Simulation summary

- corundum-type indium oxide in R-3c, (0001) surface, 12.1 Å thick: rVV10 electron affinity χ 5.14 eV; vs measured: In2O3 (Ia-3): electron affinity = 4.5 eV
- RhNiAs in P4/nmm: DFT (LDA) density of states within about 0.4 eV of the Fermi energy 0.260 states/eV per atom
- ordered Na0.25Li1.75O in P-43m, Ag_Na, 1 out of 4: DFT (PBE) a-axis lattice constant 4.802 Å, mean dopant-site bond length (CN = 10) 2.363 Å, relative change in mean atomic volume 1.237 %
- AlCl3 in C2/m, sheet, 2 layers: HSE06@PBE electron affinity χ 1.93 eV